{"formula": "Nb₂WMo₂", "sg": "C2/m", "case": "+2.4% [010] uniaxial strain, lateral dimensions fixed", "xc": "PBEsol", "DOS within ~0.2 eV of EF [states/eV per atom]": 0.540, "strain energy Es [meV atom⁻¹]": 9.518, "uniaxial stress (+ tensile, − compressive) [GPa]": 8.334}